DFT results

At the r²SCAN+SOC level, a (100) slab of tetragonal CeRh2Sn2 [P4/nmm, no. 129] (d_slab = 4.4 Å) (remark: doubtful) shows a work function φ of 3.9 eV.